DFT results

CuGeTa in P6$_{3}$/mmc, on the lattice of ZrCuGe
functional: LAK
D(E) averaged from about 0.2 eV below to about 0.2 eV above E$_{F}$: 0.363 states/eV per atom

AuCNb$_{2}$ in R$\bar{3}$m
functional: r2SCAN
D(E) averaged from about 0.2 eV below to about 0.2 eV above E$_{F}$: 0.499 states/eV per atom
⟨v$_{F}$⟩: 4.846 10⁵ m/s

C40 Si$_{2}$V in P6$_{2}$22
functional: HISS
D(E) averaged from about 0.2 eV below to about 0.2 eV above E$_{F}$: 0.330 states/eV per atom

CNP$_{2}$Ti$_{4}$ in P$\bar{3}$m1
functional: r2SCAN
D(E) averaged from about 0.2 eV below to about 0.2 eV above E$_{F}$: 0.428 states/eV per atom

GeNbTi in Pmm2
functional: TASK
D(E) averaged from about 0.2 eV below to about 0.2 eV above E$_{F}$: 0.473 states/eV per atom

CHf$_{2}$S in R$\bar{3}$m
functional: r2SCAN
D(E) averaged from about 0.2 eV below to about 0.2 eV above E$_{F}$: 0.289 states/eV per atom
⟨v$_{F}$⟩: 4.201 10⁵ m/s
direction-averaged ω$_{p}$: 3.398 eV
basal-plane Drude plasma energy ħω_p: 4.005 eV
direction-averaged ρλ: 23.51 10⁻¹⁶ Ω m²
in-plane ρ$_{0}$ × λ (⊥ c): 17.41 10⁻¹⁶ Ω m²

AuIn$_{2}$Zr in P4/mmm
functional: LAK
D(E) averaged from about 0.2 eV below to about 0.2 eV above E$_{F}$: 0.393 states/eV per atom
⟨v$_{F}$⟩: 6.105 10⁵ m/s

Hf$_{3}$N$_{4}$Ti in Pmmm
functional: HSE06
D(E) averaged from about 0.2 eV below to about 0.2 eV above E$_{F}$: 0.270 states/eV per atom